First-principles data

r²SCAN predicts that the neutral indium vacancy (V(In)) in Ti2InN MAX phase (In-rich) has a defect formation energy of 1.7 eV.

RPA+ on HSE06's orbitals predicts that Au(i) migration in MgO (magnesium oxide) (1- charge state) (remark: this method missed its lab check) has a migration barrier (in all three dimensions) of 0.94 eV.

r²SCAN gives CuPt-ordered GaAlAs2 in R3m an energy of formation of -0.5 eV per atom.

r²SCAN predicts that the (110) tetragonal intermetallic Ca5Ag3 surface in #140 (Ag-terminated, with 2 Ca beneath) has a work function of 3.0 eV.